{"formula": "LuNi₂B₂C", "sg": "#139", "case": "neutral vacant B site (Va_B), 30-atom cell", "xc": "DFT (LDA)", "density of states within about 0.4 eV of the Fermi energy [states/eV per atom]": 0.294}
{"formula": "Na₉SbP₂", "sg": "#71", "xc": "DFT (r2SCAN)", "me* [m_e]": 0.13}
{"formula": "Ba₂P", "sg": "#166", "case": "(101̄1) surface, 15.6 Å film", "xc": "MS2", "WF [eV]": 1.9}
{"formula": "Cu7AgCd4", "sg": "Amm2", "xc": "PET-OMat-S (machine-learned potential)", "atomic volume [Å³ per atom]": 15}